Calculated properties

α-cristobalite SiO2(101) with 4.9 single silanols per nm², O atom (in C8H19N2OW; bonded to H and W; accepting an H bond from O, donating an H bond to O) of the adsorbed product of the step O-W(NtBu)2(NMe2)* + H2O → O-W(NtBu)2(OH)* + HNMe2 (earlier: W(NtBu)2(NMe2)2 binds at O-H and loses NMe2 as HNMe2), coverage 0.61 per nm² by HSE06 ΔSCF on r²SCAN+rVV10 geometries (remark: its lab check passed, but had no case like this; the product may have lower forms) → O 1s XPS binding energy referred to the vacuum level of the surface before adsorption and calibrated to a single measured peak 537.59 eV, oxygen 1s core-electron binding energy shift (ΔCEBE) from the same level in the substrate -0.36 eV